First-principles data

With DFT (PBE), we obtain for ScGa$_{2}$AlO$_{6}$ (scandium gallium aluminum oxide) (Cm, no. 8) ((100) biaxial strain, ε = +0.75%) (remark: doubtful) a hole effective mass m$_{h}$* harmonically averaged over directions of 2.480 mₑ.
Calculations on ordered Mg$_{0.5}$Zn$_{0.5}$O (P3m1, no. 156) ((0001) biaxial strain, ε = -2%) with DFT (PBEsol) yield an atomic volume of 11.6 Å³ per atom.
Calculations on simple cubic Bi (Pm-3m) with DFT (PBE) yield a ρ$_{calc}$ of 9.905 g/cm³, an average nearest-neighbor distance ⟨d$_{NN}$⟩ of 3.272 Å, a lattice constant a of 3.272 Å and a mean bond length between the Bi site and its 6 nearest neighbours of 3.272 Å. Measurements on Bi (native bismuth, R-3m) find a density of 9.8 g/cm³.
With PBE+U, we obtain for SrV2O4 (Cmc21) a heat of formation of -2.60 eV/atom.
Calculations on ordered BaZr$_{0.5}$Ti$_{0.5}$O$_{3}$ (P4/mmm, no. 123) (sheared by +1.2% between the [100] and [001] axes) with DFT (PBE) (remark: doubtful) yield an effective mass of electrons of 0.67 mₑ.
With rev-vdW-DF2, we obtain for ZrPtS$_{4}$ (zirconium platinum sulfide) (P2/m, no. 10) an effective mass of electrons of 0.41 mₑ.
With PET-OMat-S (machine-learned potential), we obtain for intermetallic CoNi$_{2}$AgAl$_{4}$ (P4/mmm, no. 123) a wavenumber of the lowest-lying optical phonon at the Brillouin zone centre (negative if imaginary) of 106.4 cm⁻¹.
Calculations on a sheet of Hf2S3Se with DFT (PBE) yield an effective mass of electrons of 0.41 mₑ.
With DFT (PBE), we obtain for ordered Cs$_{0.2}$K$_{0.8}$ (C2/m, no. 12) an atomic volume of 81.6 Å³ per atom.
With DFT (PBE), we obtain for LaAlO3 (I4/mcm) a lattice constant a of 5.396 Å, a length of lattice vector c of 7.684 Å, a ρ$_{calc}$ of 6.349 g/cm³, an average nearest-neighbor distance ⟨d$_{NN}$⟩ of 2.045 Å, a shortest O–X distance (X in the first shell) of 1.921 Å and a longest O–neighbour distance in the first coordination sphere of 1.924 Å. Experimentally, LaAlO3 (pseudocubic perovskite, R-3c) has a density of 6.51 g/cm³ (single crystal, 298 K).
With PBE+D3(BJ), we obtain for Mg$_{2}$H$_{2}$SiO$_{5}$ (Imm2, no. 44) a hole effective mass m$_{h}$* harmonically averaged over directions of 5.159 mₑ.
With DFT (PBE), we obtain for Ba2BiTaO6 (C2/m) a compression modulus of 123 GPa.